DFT results

Within PET-MAD-S 1.6 (machine-learned potential), rhombohedral Sc4IrCu2Al (R-3m) is found to have a G_VRH of 44.11 GPa, a Young's modulus E in the Hill approximation of 113.7 GPa, a single-crystal elastic constant C11 of 150.3 GPa, a single-crystal elastic constant C12 of 68.52 GPa, a single-crystal elastic constant C13 of 48.72 GPa and a single-crystal elastic constant C33 of 177.5 GPa.
The (100) surface of Ge5Si3C2 (Imm2) (7.2 Å film) was studied in DFT (PBEsol), where its surface formation energy equals 1.02 J/m².
Within HSEsol, a (001)-oriented slab of CrAl12 (about 8 Å thick, with gallium in place of the outermost aluminum) is found to have a calculated band gap Eg of 0.00 eV.
monoclinic ordered Ga0.6Al0.4As0.2P0.6Sb0.2 (C2) was studied in DFT (PBEsol), where its formation energy equals -0.33 eV/atom.
A neutral Sb vacancy in ZrNbSb (I4/mmm) (30-atom cell) was studied in MGGAC, where its electronic density of states near the Fermi level (within about 0.4 eV) equals 0.595 states/eV per atom.
Within optB88-vdW, the (1 1 0) surface of tetragonal BaAg2Sb2 (P4/nmm) (4.8 Å slab) is found to have an electronic density of states near the Fermi level (within about 0.2 eV) of 0.473 states/eV per atom.
Ge substituting for Ga in Ag2Ga2SSe3 (C2) (1 in 8) was studied in DFT (PBEsol), where its calculated HOMO-LUMO energy gap ΔEHL equals 0.000 eV.
A neutral Ti-on-W antisite defect (next to 4 Ta, 3 Ti and 1 W) in trigonal TiTaW2 (P-3m1) (pure-element reservoirs, 36-atom supercell) was studied in MACE-MPA-0 (machine-learned potential), where its defect formation enthalpy ΔHf equals 0.47 eV.